* In-vacancy defect near the Al2O3–In0.5Ga0.5As(001) (cation-terminated) interface, 0.3 Å in from the Al2O3-covered, cation-terminated bottom (001) surface of In0.5Ga0.5As, interface 2, site coordinated to 2 As and 3 O: TASK (remark: one site in one model; a metastable level in HSE06; the defect moves or rebonds away from this site; includes a wider rearrangement of the stack; not converged with the cell's size; the same calculation in HSE06 missed its lab check) transition level above valence band of In0.5Ga0.5As (+1/0) 0.80 eV
* Ga on As's site near the interface of pseudomorphic In0.5Ga0.5As on InP(001), 3.8 Å into the In0.5Ga0.5As from interface 1, at a site bonded to 2 Ga + 2 In: TASK (remark: one site in one model; one charge is only metastable; the same calculation in HSE06 missed its lab check) transition level above valence band of In0.5Ga0.5As (+2/+1) -0.44 eV, transition level above valence band of In0.5Ga0.5As (+1/0) -0.19 eV